{"compound": "conversion of surface-bound cyclo[CH(O)CHCH2CH2CHCH] to cyclo[CH(O)CHCHCH2CHCH] by O adatoms, with OH* as co-product, on Ir(100)", "method": "optB88-vdW//rev-vdW-DF2", "remark": "not checked against measurements", "reaction energy relative to isolated adsorbed species, without coadsorbate interactions [eV]": -0.52}
{"compound": "amorphous GeSe2", "system": "reaction Se-Se + CH3OH → Se-OCH3 + H-Se of one molecule with one Se-Se bond, at one 2.35 Å bond picked as typical, with the attacked Se bonded to 1 Se and 1 Ge, and the leaving Se to 1 Se and 1 Ge at an angle of 97° to the bond", "method": "PBE0-D3(BJ) on r²SCAN+rVV10 geometries", "remark": "the same calculation in r2SCAN+rVV10 missed its lab check on reaction energies; a learned potential made the glass; includes a lasting rearrangement of the glass", "energy of reaction from the separated gas molecule and glass, negative when energetically favored [eV]": 1.35}
{"compound": "SiFI2* → SiI2* + F* on the Mo/Si-terminated (110) surface of tetragonal MoSi2", "method": "RPBE//rev-vdW-DF2", "remark": "not checked against measurements", "reaction energy relative to isolated adsorbed species, without coadsorbate interactions [eV]": 0.78}
{"compound": "cleavage of SiH3Cl* into SiH3* + Cl* on a CoSi2(111) slab terminated by Si and pre-covered by 6.3 CH2CHCH2 per nm²", "system": "1.12 nm² cell", "method": "rev-vdW-DF2", "remark": "not checked against measurements; the surface itself rearranges; the layer rearranges into a higher form than its reference, and a lower one may exist; the search may have missed a lower arrangement of the layer", "reaction energy relative to isolated adsorbed species, without coadsorbate interactions [eV]": 0.51}
{"compound": "Si(110) surface with each topmost Si atom bonded to one H atom", "system": "etch step (*Si)(*SiH)2Si• + ClF3(g) → (*Si)(*SiH)2SiF + ClF2(g) (the dangling bond taking F from ClF3), 1.25 nm² cell", "method": "HSE06-D3(BJ)//r²SCAN+rVV10", "remark": "not checked against measurements; a structure isn't fully relaxed; other bonds change too", "ΣE(isolated products) − ΣE(isolated reactants) [eV]": -3.63, "desorption energy of the gas-phase product [eV]": 2.67}
{"compound": "H loss from adsorbed SiH4 to give SiH3* and H* on the Ni/Si termination of NiSi(111) after preadsorption of 1.7 CH2CHCH2/nm²", "system": "1.16 nm² cell", "method": "optB88-vdW//rev-vdW-DF2", "remark": "not checked against measurements; it may split as it lands", "reaction energy relative to isolated adsorbed species, without coadsorbate interactions [eV]": -1.29}
{"compound": "surface reaction cyclo[CCHCHCHCHCH](a) → CHCHCHCHCHC(a) on the Co(0001) facet", "method": "r²SCAN+rVV10//rev-vdW-DF2", "remark": "not checked against measurements; its magnetic state may differ from rev-vdW-DF2's", "reaction energy relative to isolated adsorbed species, without coadsorbate interactions [eV]": 0.34}
{"compound": "conversion of surface-bound cyclo[CCCH2CHCCHCH2CH] to cyclo[CCCHCH2CHCCHCH] by O adatoms, with OH* as co-product, on Pt(111)", "method": "r²SCAN+rVV10//rev-vdW-DF2", "remark": "not checked against measurements", "reaction energy relative to isolated adsorbed species, without coadsorbate interactions [eV]": 0.15}